{"compound": "MnPd2O6", "space_group": "No. 162", "method": "r2SCAN+rVV10", "bulk modulus [GPa]": 81}